Calculated properties

Ni2AuIn (#225) / MACE-MPA-0 (machine-learned potential) / volume: 15 Å³/atom